Formula; Symmetry; System; Theory; Remark; Result
cubic intermetallic Ti2Ni; Fd-3m; In dopant on a Ti site (6-fold site), 1 in every 16 substituted; r²SCAN; -; substitution energy 0.4 eV
tetragonal intermetallic MoPt4; I4/mmm; (110) face, thickness t = 3.9 Å; PET-OMAD-S (machine-learned potential); -; surface energy 2.3 J m-2
Al12GeP7As2Sb2; P1; middle pair; PBEsol; doubtful: the reference from which the result counts may be unsound; pair association energy (negative favors association) 0.105 eV
trigonal lithium rhenium bromide (Li2ReBr6); P-31m; -; MACE-MPA-0 (machine-learned potential); "not the ground state; doubtful: it includes the strain energy of another functional's geometry"; E_f -1.0 eV/atom